Q: What does DFT-r2SCAN give for Na2AlF6 (space group P21/c)?
A: The minimum aluminum–fluorine bond distance d_min is 1.78 Å and the minimum sodium–fluorine bond distance d_min is 2.30 Å.

Task: estimate the DFT-r2SCAN result for RhNb₅Ta₆ (space group #71).
Answer: DOS(EF) 0.93 per eV per atom

Q: What does DFT-r2SCAN give for Ti₃PtTe₆ (space group #148) (remark: metallic, and in good metals electrons carry most of the heat)?
A: The Pugh's ratio B/G is 1.92, the longitudinal sound velocity vL is 3.56 km s⁻¹, the shear-wave speed cs is 1.97 km s⁻¹, the mean sound velocity vm is 2.20 km s⁻¹, the characteristic Debye temperature Θ is 224 K and the minimum lattice thermal conductivity is 0.49 W m⁻¹ K⁻¹.

Q: What does DFT-r2SCAN give for AlPdSc₄ (space group #216)?
A: The minimum scandium–palladium bond distance d_min is 2.69 Å, the nearest-neighbour Al–Al distance is 2.92 Å and the minimum scandium–aluminum bond distance d_min is 3.03 Å.

Q: What does r2SCAN+rVV10 give for C₂₄H₄₂As₂Cl₂Pt (space group #2)?
A: The single-crystal elastic constant C45 is 0.8 GPa, the single-crystal elastic constant C46 is 0.7 GPa and the single-crystal elastic constant C56 is -0.8 GPa.

Task: estimate the DFT-r2SCAN result for K5Li2PrF10 (space group Pnma).
Answer: minimum lithium–fluorine bond distance d_min 1.79 Å, minimum praseodymium–fluorine bond distance d_min 2.36 Å and minimum potassium–fluorine bond distance d_min 2.57 Å

Task: estimate the DFT-r2SCAN result for TmAuIn (space group P-62m).
Answer: minimum gold–indium bond distance d_min 2.80 Å and minimum thulium–gold bond distance d_min 3.04 Å

Q: What does DFT-r2SCAN give for Ta₄Ca₅O₁₅ (space group #165)?
A: The average volume of calcium atoms by Bader partitioning is 11.7 Å^3, the average volume of tantalum atoms by Bader partitioning is 9.1 Å^3 and the average volume of oxygen atoms by Bader partitioning is 13.5 Å^3.